Within r2SCAN meta-GGA, ScMgB (P-3m1) is found to have a formation energy of -0.45 eV/atom.

Within r²SCAN+rVV10, Bi2Fe4O9 (Pbam) is found to have a formation energy of -1.58 eV/atom.

PbF2 (P-62m) was studied in r²SCAN+rVV10, where its formation energy equals -2.58 eV/atom. Experiment gives PbF2 (orthorhombic, Pnma) a formation enthalpy of -664 kJ/mol.

Within r²SCAN+rVV10, CaAl2Si2 (P-3m1) is found to have a formation energy of -0.36 eV/atom.

Within GGA-PBE, CrBO3 (Pnma) is found to have a formation energy of -2.12 eV/atom.

Ca2Pb (Pnma) was studied in GGA-PBE, where its formation energy equals -0.56 eV/atom. Experiment gives it a formation enthalpy of -0.7448 eV/atom.

V2MoB6 (C2/m) was studied in GGA-PBE, where its formation energy equals -0.59 eV/atom.

Within r²SCAN+D4, Cd3AsSe4I (P63mc) is found to have a formation energy of -0.55 eV/atom.

Sc2NiAl3 (P63/mmc) was studied in r2SCAN meta-GGA, where its formation energy equals -0.60 eV/atom.

Within r²SCAN+U, Sr2NiPoO6 (I4/m) is found to have a formation energy of -1.99 eV/atom.

MgPt(CN)2 (C2/c) was studied in GGA-PBEsol, where its formation energy equals -0.14 eV/atom.

TlI (P63/mmc) was studied in r²SCAN+rVV10, where its formation energy equals -0.59 eV/atom. Experimentally, TlI (Cmcm) has a formation enthalpy of -30.18 kcal/mol, or -0.6544 eV/atom (from solid iodine).